compound	space group	method	result
FrBaSbS4	P21/m	r2SCAN+rVV10	EFG Vzz (Fr) 11.0 ×10²¹ V/m²; η of the EFG at Fr 0.97; EFG Vzz (Ba) -6.28 ×10²¹ V/m²; η of the EFG at Ba 0.41; size of the Ba NMR quadrupolar coupling CQ 35.8 MHz; highest Ba NQR frequency 18.4 MHz
monoclinic GeNTh	P2₁/m	DFT (r2SCAN)	EFG Vzz (Th) 30.2 ×10²¹ V/m²; η of the EFG at Th 0.23; size of the Th NMR quadrupolar coupling CQ 2270 MHz; highest Th NQR frequency 674 MHz; EFG Vzz (Ge) -3.06 ×10²¹ V/m²; η of the EFG at Ge 0.76
orthorhombic tantalum niobium boride (Ta₂NbB₄)	Immm	DFT (r2SCAN)	EFG Vzz (Ta) 4.14 ×10²¹ V/m²; η of the EFG at Ta 0.68; size of the Ta NMR quadrupolar coupling CQ 317 MHz; highest Ta NQR frequency 64.7 MHz; EFG Vzz (Nb) 4.82 ×10²¹ V/m²; η of the EFG at Nb 0.82
Cu2NpRuO8	Cmmm	r2SCAN+U	EFG Vzz (Cu) 16.6 ×10²¹ V/m²; η of the EFG at Cu 0.10; size of the Cu NMR quadrupolar coupling CQ 88.6 MHz; highest Cu NQR frequency 44.4 MHz; EFG Vzz (Ru) -1.89 ×10²¹ V/m²; η of the EFG at Ru 0.05